Calculated properties

crystal, space group, method, result
Sr-Ag-Al compound SrAgAl, "P21/c, no. 14", DFT (r2SCAN), ρλ figure of merit along the worst transport axis 39.3 ×10⁻¹⁶ Ω m²
La-Ni-Ga compound La8NiGa2, "C2/m, no. 12", DFT (r2SCAN), ρλ figure of merit along the worst transport axis 37.6 ×10⁻¹⁶ Ω m²
Ba6AuP2N, "P21/c, no. 14", r2SCAN+rVV10, ρλ figure of merit along the worst transport axis 596 ×10⁻¹⁶ Ω m²
Pt-Au-Al compound Pt2AuAl4, "C2/m, no. 12", DFT (r2SCAN), ρλ figure of merit along the worst transport axis 28.9 ×10⁻¹⁶ Ω m²
La-Ir-Au compound La2IrAu, "P21/m, no. 11", DFT (r2SCAN), ρλ figure of merit along the worst transport axis 20.9 ×10⁻¹⁶ Ω m²
W2Mn3Si, P63/mmc, DFT (r2SCAN), ρλ figure of merit along the worst transport axis 32.5 ×10⁻¹⁶ Ω m²
Zr-Ni-Pt compound ZrNiPt6, "C2/m, no. 12", DFT (r2SCAN), ρλ figure of merit along the worst transport axis 17.5 ×10⁻¹⁶ Ω m²; spin polarization P of the electric current 10 %
Ba-Pt-In-Sn compound Ba2Pt2In3Sn, "Cm, no. 8", DFT (r2SCAN), ρλ figure of merit along the worst transport axis 26.3 ×10⁻¹⁶ Ω m²
TiNbSnC (titanium niobium tin carbide), "P63mc, no. 186", DFT (r2SCAN), ρλ figure of merit along the worst transport axis 29.9 ×10⁻¹⁶ Ω m²
Ti3Mn3SiAs2, P-62m, DFT (r2SCAN), ρλ figure of merit along the worst transport axis 32.5 ×10⁻¹⁶ Ω m²; spin polarization P of the electric current -3 %
BaCu3Zn2, P6/mmm, DFT (r2SCAN), ρλ figure of merit along the worst transport axis 16.7 ×10⁻¹⁶ Ω m²
Sr2Pd6GeSb, "C2/m, no. 12", DFT (r2SCAN), ρλ figure of merit along the worst transport axis 38.6 ×10⁻¹⁶ Ω m²
Zn-Al compound Zn7Al, "P-6m2, no. 187", DFT (r2SCAN), ρλ figure of merit along the worst transport axis 13.4 ×10⁻¹⁶ Ω m²
SrLaRh2In4, Amm2, DFT (r2SCAN), ρλ figure of merit along the worst transport axis 22.7 ×10⁻¹⁶ Ω m²
Sr2Au4SnSi3 (strontium gold tin silicide), "P-4m2, no. 115", DFT (r2SCAN), ρλ figure of merit along the worst transport axis 19.2 ×10⁻¹⁶ Ω m²
Ti2CrCoRh2Al2, "P-4m2, no. 115", DFT (r2SCAN), ρλ figure of merit along the worst transport axis 119 ×10⁻¹⁶ Ω m²; spin polarization P of the electric current -98 %
CaNiAs2 (calcium nickel arsenide), "I-4m2, no. 119", DFT (r2SCAN), ρλ figure of merit along the worst transport axis 14.0 ×10⁻¹⁶ Ω m²
Ni4Pt3Zn, C2, DFT (r2SCAN), ρλ figure of merit along the worst transport axis 15.2 ×10⁻¹⁶ Ω m²; spin polarization P of the electric current 62 %
Sc-Ru-Ir-In compound ScRuIrIn, "Pmmm, no. 47", DFT (r2SCAN), ρλ figure of merit along the worst transport axis 13.6 ×10⁻¹⁶ Ω m²
Sr-Pd-In compound Sr3PdIn3, "C2/m, no. 12", DFT (r2SCAN), ρλ figure of merit along the worst transport axis 63.7 ×10⁻¹⁶ Ω m²
Nb3MnGa2C2, P3m1, DFT (r2SCAN), ρλ figure of merit along the worst transport axis 40.8 ×10⁻¹⁶ Ω m²; spin polarization P of the electric current -14 %
CaPd4Zn2, Fmmm, DFT (r2SCAN), ρλ figure of merit along the worst transport axis 21.0 ×10⁻¹⁶ Ω m²
Gd-In compound Gd2In, "P63/mmc, no. 194", DFT (r2SCAN), ρλ figure of merit along the worst transport axis 25.1 ×10⁻¹⁶ Ω m²; spin polarization P of the electric current 33 %
Zr-Zn-Ga compound Zr2ZnGa, "P4/mmm, no. 123", DFT (r2SCAN), ρλ figure of merit along the worst transport axis 24.5 ×10⁻¹⁶ Ω m²